r2SCAN+U predicts that MgCrMoO4 in P4122 has a minimum zone-centre optical phonon frequency over the two magnetic orderings of 126 cm^-1 and a spin-phonon shift Δω_s-ph at q = 0 of 65 cm^-1.